formula	space group	theory	B0 [GPa]
Mo3Mn	Pm-3n	r2SCAN	223